Computed values

Formula; Case; Method; Remark; Built-in bias V_bi (TE minus BE electron barrier, D = 0) [V]
Ru(0001)/w-Al0.67Sc0.33N(0001)/Ru(0001) junction in short circuit; 8 cation planes thick, ordered alloy with zigzag chains of the rarer cation, hcp Ru strained to fit the film, abrupt single-domain model, with 1/3 N added for each outermost cation at its top interface; PBEsol on r2SCAN+rVV10 geometries; "not checked against measurements; such voltages were far off in lab checks, mostly with the wrong sign"; 0.36
polar orthorhombic Hf0.5Zr0.5O2(111) thin film (space group Pca2_1) with platinum (111) top and bottom electrodes shorted together; 6 cation planes thick, ordered alloy, fcc Pt strained to fit the film, abrupt single-domain model, polarization counted from cubic fluorite, with Ta in place of all the outermost cations and 1/2 O added for each outermost cation at its top interface; RPBE on r2SCAN+rVV10 geometries; "not checked against measurements; an electrode reconstructed; such voltages were far off in lab checks, mostly with the wrong sign"; -0.33